{"compound": "KAgAl2Br8", "space_group": "#147", "method": "r²SCAN", "Eg (r2SCAN, no SOC) [eV]": 3.70}